DFT results

[RPBE on rescaled r²SCAN geometries] PdSi (space group Pnma, #62), freestanding 1.12 nm thick membrane with (100) surface orientation, made, atomic layers: 16, termination: Si on Pd (both faces), unrelaxed first interlayer spacing: 0.97 Å, temperature: 300 K, current direction: [010] (remark: not checked against measurements): ballistic conductance per width (Fermi level shifted by -0.2 eV) = 6.67 G₀/nm, ballistic conductance per width (Fermi level shifted by -0.1 eV) = 6.45 G₀/nm, ballistic conductance per width (Fermi level shifted by +0.1 eV) = 5.31 G₀/nm, ballistic conductance per width (Fermi level shifted by +0.2 eV) = 5.00 G₀/nm
[r2SCAN] VSi2 (space group P6222, #180), freestanding 0.41 nm thick membrane with (10-11) surface orientation, made, 9-layer slab, Si-terminated on both sides, outermost Si–Si interlayer spacing 0.60 Å before relaxation, transport along [1-210] at 300 K (remark: not checked against measurements; magnetic here, unlike the bulk, perhaps spuriously): ballistic conductance per width (Fermi level shifted by -0.2 eV) = 1.55 G₀/nm, ballistic conductance per width (Fermi level shifted by -0.1 eV) = 2.55 G₀/nm, ballistic conductance per width (Fermi level shifted by +0.1 eV) = 1.65 G₀/nm, ballistic conductance per width (Fermi level shifted by +0.2 eV) = 1.71 G₀/nm
[r2SCAN] Nb3Al (space group Pm-3n, #223), freestanding 0.49 nm thick membrane with (111) surface orientation, made, 7 atomic planes, both outermost planes Al, [1-21] transport at 300 K (remark: not checked against measurements): ballistic conductance per width (Fermi level shifted by -0.2 eV) = 4.26 G₀/nm, ballistic conductance per width (Fermi level shifted by -0.1 eV) = 3.85 G₀/nm, ballistic conductance per width (Fermi level shifted by +0.1 eV) = 2.04 G₀/nm, ballistic conductance per width (Fermi level shifted by +0.2 eV) = 2.35 G₀/nm
[r2SCAN] Ru (space group P63/mmc, #194), freestanding 2.99 nm thick membrane with (0001) surface orientation, made, slab of 14 atomic layers, ordered F adlayer (7.9 atoms/nm²) on the top surface, 300 K, transport along [11-20] (remark: not checked against measurements): ballistic conductance per width = 52.3 G₀/nm, ballistic conductance per cross-sectional area = 1.36 ×10¹⁵ S/m², ratio to the bulk's ballistic conductance per area = 0.931, ratio to the bulk's conductivity (at the same constant relaxation time) = 0.749, ratio to the clean film's ballistic conductance (along the same crystal direction) = 0.903
[r2SCAN] Ni2Si (space group Pnma, #62), freestanding 1.05 nm thick membrane with (001) surface orientation, made, atomic layers: 18, termination: Ni on Si (both faces), unrelaxed first interlayer spacing: 0.64 Å, temperature: 300 K, current direction: [100] (remark: not checked against measurements): ballistic conductance per width = 5.80 G₀/nm, ballistic conductance per cross-sectional area = 0.427 ×10¹⁵ S/m², ratio to the bulk's ballistic conductance per area = 0.628, ratio to the bulk's conductivity (at the same constant relaxation time) = 0.476
[PBEsol + non-self-consistent spin-orbit coupling on rescaled r²SCAN geometries] ZrSi2 (space group Cmcm, #63), freestanding 1.91 nm thick membrane with (110) surface orientation, made, 32-layer slab, Si-terminated on both sides, outermost Si–Si interlayer spacing 0.37 Å before relaxation, transport along [001] at 300 K (remark: not checked against measurements): ballistic conductance per width (Fermi level shifted by -0.2 eV) = 5.18 G₀/nm, ballistic conductance per width (Fermi level shifted by -0.1 eV) = 5.49 G₀/nm, ballistic conductance per width (Fermi level shifted by +0.1 eV) = 5.73 G₀/nm, ballistic conductance per width (Fermi level shifted by +0.2 eV) = 6.05 G₀/nm
[r2SCAN] CoSi2 (space group Fm-3m, #225), freestanding 1.24 nm thick membrane with (100) surface orientation, made, 9 atomic layers, Si-terminated on both sides, ordered O adlayer of 7.1 atoms/nm² on the top surface, T = 300 K, transport along [011] (remark: not checked against measurements; magnetic here, unlike the bulk, perhaps spuriously): ballistic conductance per width (Fermi level shifted by -0.2 eV) = 9.77 G₀/nm, ballistic conductance per width (Fermi level shifted by -0.1 eV) = 9.54 G₀/nm, ballistic conductance per width (Fermi level shifted by +0.1 eV) = 8.43 G₀/nm, ballistic conductance per width (Fermi level shifted by +0.2 eV) = 8.02 G₀/nm
[PBEsol on rescaled r²SCAN geometries] NbSi2 (space group P6222), free-standing 0.79 nm thick (10-10) film, 11 atomic layers, both faces Si-terminated and cut 0.66 Å above the next Si layer, 300 K, current along [1-210] (remark: not checked against measurements): ballistic conductance per width = 2.38 G₀/nm, ballistic conductance per cross-sectional area = 0.235 ×10¹⁵ S/m², ratio to the bulk's ballistic conductance per area = 0.653, ratio to the bulk's conductivity (at the same constant relaxation time) = 0.434
[RPBE on rescaled r²SCAN geometries] TaC (space group Fm-3m, #225), freestanding 0.89 nm thick membrane with (100) surface orientation, made, at 300 K, for charge transport in the [011] direction in a slab of 4 atomic planes (remark: not checked against measurements): ballistic conductance per width = 11.6 G₀/nm, ballistic conductance per cross-sectional area = 0.997 ×10¹⁵ S/m², ratio to the bulk's ballistic conductance per area = 0.942, ratio to the bulk's conductivity (at the same constant relaxation time) = 0.823
[RPBE on rescaled r²SCAN geometries] NiSi (space group Pnma, #62), freestanding 1.11 nm thick membrane with (001) surface orientation, made, 16 atomic planes, both sides ending in Si 0.59 Å above the adjacent Ni plane as cut, ordered N overlayer adsorbed on the upper side at 5.9 atoms nm⁻², current in the [010] direction at 300 K (remark: not checked against measurements): ballistic conductance per width = 8.63 G₀/nm, ballistic conductance per cross-sectional area = 0.590 ×10¹⁵ S/m², ratio to the bulk's ballistic conductance per area = 1.05, ratio to the bulk's conductivity (at the same constant relaxation time) = 0.744, ratio to the clean film's ballistic conductance (along the same crystal direction) = 1.13
[PBEsol on rescaled r²SCAN geometries] Cu (space group Fm-3m), free-standing 1.14 nm thick (110) film, 9 atomic layers, with 5.5 N atoms/nm² adsorbed in an ordered layer on the top face, 300 K, current along [001] (remark: not checked against measurements): ballistic conductance per width = 8.67 G₀/nm, ballistic conductance per cross-sectional area = 0.593 ×10¹⁵ S/m², ratio to the bulk's ballistic conductance per area = 0.530, ratio to the bulk's conductivity (at the same constant relaxation time) = 0.310, ratio to the clean film's ballistic conductance (along the same crystal direction) = 0.611
[PBEsol + non-self-consistent spin-orbit coupling on rescaled r²SCAN geometries] Al3Zr (space group I4/mmm), free-standing 0.44 nm thick (101) film, D023 structure, 9 atomic layers, both faces Al-terminated and cut 0.49 Å above the next Al layer, 300 K, current along [010] (remark: not checked against measurements; the relaxation wasn't fully converged; functionals differ widely on its moments): ballistic conductance per width (Fermi level shifted by -0.2 eV) = 3.48 G₀/nm, ballistic conductance per width (Fermi level shifted by -0.1 eV) = 3.05 G₀/nm, ballistic conductance per width (Fermi level shifted by +0.1 eV) = 3.70 G₀/nm, ballistic conductance per width (Fermi level shifted by +0.2 eV) = 4.36 G₀/nm